First-principles data

Task: estimate the r²SCAN on r²SCAN+rVV10 geometries result for a surface Al atom (bonded to 5 O, and to N of the adsorbate; 1.9 Å below the adsorbate-free surface's top heavy atom) beside intact adsorbed pyridine on amorphous Al₂O₃ surface at a coverage of 7.2 OH per nm² (adsorbed at an areal density of 0.90/nm²) (remark: one small patch, and a learned potential made the glass; the surface is metastable, as it has a lower form).
Answer: Bader effective charge of aluminum in the ground state 2.51 e and Bader charge of Al with the core hole (hole charge included) 2.94 e